Calculated properties

Al4AsPBi2 in No. 6; PET-MAD-S 1.6 (machine-learned potential); enthalpy of mixing ΔH_mix from the R3m end members Al2AsBi and Al2PBi 1.614 meV per atom